Simulation summary

Task: estimate the DFT (r2SCAN) result for Y2Ni2Zn3 (C2/m, no. 12).
Answer: ε2^inter(3 eV) 13 and ε2^inter(5 eV) 6.1

Q: What does DFT (r2SCAN) give for YPd4In8 (I4/mmm, no. 139)?
A: The ε2^inter(0.5 eV) is 62, the ε2^inter(0.75 eV) is 38, the ε2^inter(1 eV) is 37, the ε2^inter(1.25 eV) is 32, the ε2^inter(1.5 eV) is 32 and the ε2^inter(2 eV) is 22.

Q: What does DFT (r2SCAN) give for ScPtCu (Cmcm, no. 63)?
A: The ε2^inter(3 eV) is 14 and the ε2^inter(5 eV) is 11.

Task: estimate the DFT (r2SCAN) result for La5Rh2Au5 (C2/m, no. 12).
Answer: ε2^inter(3 eV) 10 and ε2^inter(5 eV) 7.1

Task: estimate the DFT (r2SCAN) result for Ti4RhC2S (P-6m2, no. 187).
Answer: ε2^inter(3 eV) 16 and ε2^inter(5 eV) 11

Task: estimate the DFT (r2SCAN) result for Pd6BP (P-31c, no. 163).
Answer: ε2^inter(0.5 eV) 76, ε2^inter(0.75 eV) 48, ε2^inter(1 eV) 30, ε2^inter(1.25 eV) 29, ε2^inter(1.5 eV) 26 and ε2^inter(2 eV) 15

Q: What does DFT (r2SCAN) give for ScZrAs2 (P4/mmm, no. 123)?
A: The ε2^inter(3 eV) is 12 and the ε2^inter(5 eV) is 9.6.

Q: What does r2SCAN+rVV10 give for La2Al2I (P63/mmc, no. 194)?
A: The ε2^inter(0.5 eV) is 14, the ε2^inter(0.75 eV) is 15, the ε2^inter(1 eV) is 14, the ε2^inter(1.25 eV) is 21, the ε2^inter(1.5 eV) is 23 and the ε2^inter(2 eV) is 13.

Q: What does DFT (r2SCAN) give for Ca2RhGa2 (C2/m, no. 12)?
A: The ε2^inter(3 eV) is 7.6 and the ε2^inter(5 eV) is 4.1.

Task: estimate the DFT (r2SCAN) result for Mg2Pd4BiSb (R-3m, no. 166).
Answer: ε2^inter(0.5 eV) 54, ε2^inter(0.75 eV) 23, ε2^inter(1 eV) 14, ε2^inter(1.25 eV) 12, ε2^inter(1.5 eV) 12 and ε2^inter(2 eV) 18

Task: estimate the DFT (r2SCAN) result for ScMgNi (Cmcm).
Answer: ε2^inter(0.5 eV) 50, ε2^inter(0.75 eV) 41, ε2^inter(1 eV) 33, ε2^inter(1.25 eV) 34, ε2^inter(1.5 eV) 26 and ε2^inter(2 eV) 18

Task: estimate the DFT (r2SCAN) result for Y2AgZn4Al3 (P-4m2, no. 115).
Answer: ε2^inter(3 eV) 15 and ε2^inter(5 eV) 7.2

Q: What does DFT (r2SCAN) give for La2Cu2AsO2Te (P4mm)?
A: The ε2^inter(0.5 eV) is 19, the ε2^inter(0.75 eV) is 10, the ε2^inter(1 eV) is 3.9, the ε2^inter(1.25 eV) is 1.2, the ε2^inter(1.5 eV) is 0.83 and the ε2^inter(2 eV) is 0.77.

Q: What does DFT (r2SCAN) give for WRe3Be8 (P3m1, no. 156)?
A: The ε2^inter(0.5 eV) is 76, the ε2^inter(0.75 eV) is 43, the ε2^inter(1 eV) is 34, the ε2^inter(1.25 eV) is 32, the ε2^inter(1.5 eV) is 33 and the ε2^inter(2 eV) is 24.

Task: estimate the DFT (r2SCAN) result for NiRhSn2 (Pmc21, no. 26).
Answer: ε2^inter(3 eV) 17 and ε2^inter(5 eV) 10

Task: estimate the DFT (r2SCAN) result for Sc2Zn3In3 (Pmmm, no. 47).
Answer: ε2^inter(3 eV) 13 and ε2^inter(5 eV) 9.6

Q: What does DFT (r2SCAN) give for ErRhSn (P-62m, no. 189)?
A: The ε2^inter(3 eV) is 15 and the ε2^inter(5 eV) is 9.4.

Task: estimate the DFT (r2SCAN) result for Zn3Al (C2/m).
Answer: ε2^inter(0.5 eV) 132, ε2^inter(0.75 eV) 76, ε2^inter(1 eV) 42, ε2^inter(1.25 eV) 20, ε2^inter(1.5 eV) 12 and ε2^inter(2 eV) 7.7

Task: estimate the DFT (r2SCAN) result for ScAgGe (P-62m).
Answer: ε2^inter(3 eV) 16 and ε2^inter(5 eV) 8.3

Q: What does DFT (r2SCAN) give for Y2Sn3Sb (I41/amd, no. 141)?
A: The ε2^inter(3 eV) is 15 and the ε2^inter(5 eV) is 8.7.

Task: estimate the DFT (r2SCAN) result for Sc2TaB6 (P6/mmm).
Answer: ε2^inter(0.5 eV) 8.3, ε2^inter(0.75 eV) 5.3, ε2^inter(1 eV) 6.8, ε2^inter(1.25 eV) 11, ε2^inter(1.5 eV) 15 and ε2^inter(2 eV) 16

Task: estimate the DFT (r2SCAN) result for Ho3Rh3Ga8 (Immm).
Answer: ε2^inter(0.5 eV) 54, ε2^inter(0.75 eV) 44, ε2^inter(1 eV) 36, ε2^inter(1.25 eV) 25, ε2^inter(1.5 eV) 21 and ε2^inter(2 eV) 21

Task: estimate the DFT (r2SCAN) result for Sr2RuRhSi2 (P-4m2).
Answer: ε2^inter(0.5 eV) 10, ε2^inter(0.75 eV) 17, ε2^inter(1 eV) 25, ε2^inter(1.25 eV) 19, ε2^inter(1.5 eV) 15 and ε2^inter(2 eV) 9.2

Task: estimate the DFT (r2SCAN) result for La2Ni4InGe3 (P-4m2, no. 115).
Answer: ε2^inter(3 eV) 9.9 and ε2^inter(5 eV) 8.9